{"formula": "Li3CeSb2 (lithium cerium antimonide)", "sg": "P-3m1", "case": "+1.2% [11-20]/[1-100] shear strain", "xc": "HSE", "largest spin moment on one atom [μB]": 0.988}
{"formula": "Cr-Pt compound CrPt5", "sg": "P4/mmm", "case": "biaxially strained by +1% in the (001) plane, cell otherwise fixed", "xc": "DFT-LDA", "remark": "doubtful", "largest spin moment on one atom [μB]": 0.004}
{"formula": "ReMo2Se4Te2", "sg": "P3m1", "xc": "rev-vdW-DF2", "remark": "doubtful", "largest spin moment on one atom [μB]": 0.341}